{"formula": "Zr2Sn2SSe7", "sg": "Cm", "case": "-1.5% biaxial strain in the (100) plane", "xc": "PBE+D3(BJ)", "d_max from S to its first coordination shell [Å]": 2.775, "lattice strain perpendicular to the (100) planes [%]": 1.821}